Simulation summary

C₂H₈ClN [C2/m]
functional: rVV10
formation energy: -0.37 eV atom⁻¹

WVSiGe₃ [C2]
functional: MS0
remark: doubtful: it includes the strain energy of another functional's geometry
formation energy: -0.03 eV atom⁻¹

Hf5Ru3 [P4/mmm]
functional: DFT (LDA)
remark: doubtful: it includes the strain energy of another functional's geometry
formation energy: -0.53 eV atom⁻¹

Zr₃TiC₂Pb₂ [P3m1]
functional: optB88-vdW
formation energy: -0.72 eV atom⁻¹

Cd₃SbCl₃ [Pm]
functional: DFT (PBEsol)
formation energy: -0.67 eV atom⁻¹

C3H20N4Se10 [Fmm2]
functional: r2SCAN+D3(BJ)
formation energy: -0.06 eV atom⁻¹

Fe₂Cu₃Ge [P6₃/mmc]
functional: DFT (r2SCAN)
formation energy: 0.15 eV atom⁻¹

La2Pd3CuSi4 [P-4m2]
functional: vdW-DF-cx
remark: doubtful: it includes the strain energy of another functional's geometry
formation energy: -0.82 eV atom⁻¹